DFT results

## C18H26N4O12Zn in P-1, triclinic
r2SCAN+rVV10 results
enthalpy of formation: -0.5 eV/atom

## Ti2Rh2In3 in R-3m, rhombohedral
r2SCAN results
enthalpy of formation: -0.5 eV/atom

## La3Fe2Si4 in C2/m, monoclinic
r2SCAN results
enthalpy of formation: -0.6 eV/atom

## Cu3SeS2 in Cmcm, orthorhombic
r2SCAN results
enthalpy of formation: -0.2 eV/atom

## IrBiSb in P21/c, monoclinic
r2SCAN results
enthalpy of formation: -0.2 eV/atom

## C13H12ClN3O3 in Cc, monoclinic
r2SCAN+rVV10 results
enthalpy of formation: -0.2 eV/atom

## Au2AgAl in Imm2
r2SCAN results
enthalpy of formation: -0.2 eV/atom